Crystal  Symmetry  System  Method  Remark  Result
Ca2Sb2O7  Fd-3m  -  r²SCAN+rVV10  -  mass per unit volume 5.27 g/cm^3; formation energy ΔEcp relative to the most competing phases 25 meV atom⁻¹; cohesive energy of the solid 5.12 eV/atom
cubic Mn₃SnH  #221  -  r2SCAN  -  highest magnetic moment on any atom 3.18 μ_B; Js 0.00 T; spin polarization ratio at the Fermi energy (absolute value) 0.00 %; energy gain of the FM state over the most stable alternative spin configuration -91 meV per magnetic atom
tetragonal NdAlGe  #109  -  r2SCAN  4f levels left out  calculated bandgap energy 0.00 eV
trigonal Nd₂GeBr₂  #164  -  HSE06+D3  4f moments left out  net spin moment 0.00 μB/atom
orthorhombic Cu₂SiSeS₂  #44  -  HSE06  -  atomic volume 18.9 Å^3/atom
monoclinic Pd₅Te₇  #12  -  r²SCAN, from the optical spectrum  -  Drude plasma energy ħω_p 3.34 eV
orthorhombic ZnPt₃O₆  #65  -  r²SCAN+rVV10  -  mass per unit volume 11.16 g/cm^3; formation energy ΔEcp relative to the most competing phases -35 meV atom⁻¹; cohesive energy of the solid 4.61 eV/atom
orthorhombic Sc₃PdGa₃  #63  spin-orbit: if heavy  anisotropic Eliashberg theory in r²SCAN  -  anisotropic Migdal–Eliashberg critical temperature Tc (r²SCAN, SOC-corrected where applicable) 2.8 K
GaVO4  C2/m  -  r²SCAN+U  -  enthalpy of formation -2.24 eV/atom
orthorhombic Y₂Se  #63  (131)-oriented surface  r2SCAN  -  surface energy γ 0.94 J m-2
MgZn7O8  Cm  -  r2SCAN  -  compression modulus 147 GPa
rhombohedral Co₁₀Ge₃O₁₆  #166  -  r²SCAN+U+rVV10  -  compression modulus 187 GPa
Sb2SeS2  Pnma  -  HSE06+D3  -  enthalpy of formation -0.18 eV/atom
rhombohedral ScCrO₃  #161  -  r2SCAN  -  atomic volume 10.5 Å^3/atom
rhombohedral Mo₃S₃Br  #148  -  r²SCAN+rVV10  -  ħω_p,a 1.68 eV; intraband plasma frequency for b-axis polarisation 1.68 eV; ħω_p,c 1.46 eV; maximum plasma frequency over all directions 1.68 eV
rhombohedral Mg₂CdWO₆  #146  wavelength: 589  HSE06 with independent particles, at long wavelengths  -  static refractive index (HSE06, independent-particle approximation) 2.01; long-wavelength birefringence in the independent-particle approximation with HSE06 bands 0.046
monoclinic La₃Pt₄In₇  #12  -  r2SCAN  -  atomic volume 23.2 Å^3/atom
trigonal Mg₂ZnAs₂  #156  -  r²SCAN+rVV10  -  enthalpy of formation -0.60 eV/atom
β-CrPO₄  -  -  Boltzmann equation in the hybrid HSE06  without scattering by spins  ratio of largest to smallest principal lattice thermal conductivity at 300 K from the phonon Boltzmann equation at the HSE06 level 1.34; smallest eigenvalue of κ_lat (HSE06, phonon BTE, T = 300 K) 27.22 W/(m·K); orientation-averaged phonon thermal conductivity at 300 K calculated with the HSE06 hybrid functional 30.75 W/(m·K)
rhombohedral Y₂PdSe  #166  -  r²SCAN+rVV10  -  enthalpy of formation -1.39 eV/atom
tetragonal Ca₂Pd₂Bi  #127  -  r²SCAN, with independent particles  -  film extinction coefficient at 248 nm 1.73; n (film, λ = 248 nm) 1.38
cubic InNb₃N₄  #221  -  r2SCAN  -  shear modulus G 68 GPa; elastic modulus 188 GPa
orthorhombic BaCu₂Te₂  #62  -  TASK  -  calculated difference between the minimum direct gap and the fundamental gap with the TASK functional 0.00 eV
cubic Zn₃BeSe₄  #215  -  r2SCAN  -  mass per unit volume 5.09 g/cm^3; formation energy ΔEcp relative to the most competing phases 17 meV atom⁻¹
orthorhombic Hf₃Zn₅  #65  start: r²SCAN  G₀W₀@r²SCAN  -  inelastic lifetime τ of 2 eV electrons in the G0W0 approximation 6.38 fs; G0W0 electron inelastic mean free path at 2 eV 2.2 nm; hot-hole lifetime at 2 eV (G0W0) 4.9 fs; inelastic mean free path (IMFP) of 2 eV holes from G₀W₀ 2.5 nm; G0W0 electron inelastic mean free path at 5 eV 0.6 nm
SmB3O6  C2/c  -  HSE06  -  mass per unit volume 4.65 g/cm^3; formation energy ΔEcp relative to the most competing phases 27 meV atom⁻¹
orthorhombic Na₂AuSb  #63  temperature: 600, bands: hse06, carriers: holes, doping: 19  phonons at Γ and the response to a field (r²SCAN)  -  zero-frequency dielectric constant ε(0) given to AMSET 20.7; effective polar phonon energy 17 meV
monoclinic Fe₂Ni₅  #15  (51-1)-oriented surface  r2SCAN  -  workfunction 4.78 eV
rhombohedral La₄N₃H  #166  -  Meep, on r²SCAN  -  wire-grid polarisation extinction ratio for 248 nm light 25.9 dB; transmittance of the wire-grid polariser at a wavelength of 248 nm 47 %
AgZn2GaS4  I-4  temperature: 600, bands: hse06, carriers: holes, doping: 19  AMSET without the carriers' screening of phonons (r²SCAN's bands fitted to HSE06's, with spin-orbit coupling)  -  Seebeck coefficient calculated with AMSET at 600 K and a hole concentration of 10¹⁹ cm⁻³ 462 μV/K; peak thermoelectric power factor (PF) for holes calculated with AMSET at 600 K 11.5 μW/(cm K²); p-type PF_max (AMSET, best axis, 600 K) 12.3 μW/(cm K²); best-to-worst-axis S²σ ratio at 600 K from AMSET, at the hole concentration that maximises the best-axis S²σ 1.2; peak p-type ZT at 600 K with an assumed lattice thermal conductivity 0.47
monoclinic Y₈As₃S₄  #12  -  r2SCAN  -  enthalpy of formation -1.94 eV/atom
cubic Mn₄C  #221  -  r2SCAN  -  mass per unit volume 6.02 g/cm^3; formation energy ΔEcp relative to the most competing phases -29 meV atom⁻¹; cohesive energy of the solid 4.18 eV/atom; total DOS at the Fermi energy 0.42 per eV per atom